We ran vdW-DF3-opt1 on MoNi9Al2 (P4/mmm) (remark: doubtful: the average over energy may be far from the value at the Fermi level itself, and can even change the other way) and found that its average DOS within approximately ±0.4 eV of the Fermi level is 0.683 states/eV per atom. We ran r2SCAN+D3(BJ) on BiI$_2$LaO$_2$ (P4mm, #99) and found that its volume is 25.5 Å³ per atom. We ran BLYP on CaGaGeRh$_3$ (P$\bar{6}$m2, #187) and found that its average DOS within approximately ±0.4 eV of the Fermi level is 0.473 states/eV per atom. When a (0001) slab of Cu$_2$Rh (P$\bar{3}$m1, #164) (6.3 Å film) is calculated with SevenNet-l3i5 (machine-learned potential), the surface formation energy is 1.39 J/m². We ran r2SCAN on Al$_8$CoCu$_2$ (C2/m, #12) and found that its minimum atomic pair distance r$_{min}$ is 2.363 Å. We ran HSE06 on neutral lead on the cadmium site (site 1 of 4) in Cd$_2$PbTe$_3$ (P1, #1) (36-atom cell) and found that its calculated widest band gap in the vicinity of the Fermi level is 1.188 eV and its calculated ε(lowest unoccupied) − ε(highest occupied) is 1.188 eV. We ran HSE06 on GeO$_5$Sr$_3$ (P$\bar{4}$3m, #215) and found that its lattice constant a is 5.302 Å. When a substitutional cadmium impurity at the copper site in rhombohedral β-CCuNS (6.25% Cd) is calculated with r2SCAN, the lattice constant a is 3.852 Å, the unit-cell edge length c is 16.39 Å, the mean distance between the dopant and the closest atom is 2.305 Å and the relative variation of the volume per atom is 3.492 %. We ran HSE06 on a (100) slab of Co$_2$Ge$_2$Pd (P4/mbm, #127) (6.8 Å film) (remark: doubtful) and found that its work function Φ is 4.64 eV. When a neutral Si vacancy in Mg2Pd3Si (R-3m) (24-atom cell, from the pure elements) is calculated with PBEsol, the formation enthalpy is 2.67 eV. When C$_4$CoRuSc$_2$ (P$\bar{4}$m2, #115) is calculated with r2SCAN+rVV10, the average DOS within approximately ±0.4 eV of the Fermi level is 0.486 states/eV per atom and the ΔH$_{mix}$ relative to ScRuC$_2$ (P4/nmm) and ScCoC$_2$ (P4/nmm) is -8.843 meV/atom. When Pt7Cu2 (P-31m) is calculated with LDA, the calculated band gap E$_g$ is 0.00 eV. When RuSn$_2$ (I4/mcm, #140) is calculated with LDA, the average DOS within approximately ±0.4 eV of the Fermi level is 0.671 states/eV per atom. When a (110) slab of Ag$_2$InZr (Fm$\bar{3}$m, #225) (9.5 Å film) is calculated with PBEsol, the surface formation energy is 1.34 J/m². We ran HSE06 on Al$_4$MgSr (P6/mmm, #191) and found that its average DOS within approximately ±0.4 eV of the Fermi level is 0.401 states/eV per atom. When a (101) slab of Pt$_5$ScZn$_4$ (P4/mmm, #123) (11.4 Å film) is calculated with r2SCAN, the nearest-neighbor distance averaged over all atoms is 2.604 Å, the geometric slab thickness excluding atomic radii is 11.60 Å and the minimum atomic pair distance r$_{min}$ is 2.536 Å.